Calculated properties

Formula  Symmetry  Case  Functional  Result
ordered Ba0.25Ca0.75Se  Cmmm  -  TM  hole effective mass (harmonic mean over directions) 0.474 m_0
CdS (cadmium(II) sulfide)  R3m  biaxial ε∥ = +0.75%, (0001) plane  MACE-MPA-0 (machine-learned potential)  E_strained − E_unstrained 0.796 meV atom⁻¹; average of the two in-plane principal stresses (tension taken as positive) 0.645 GPa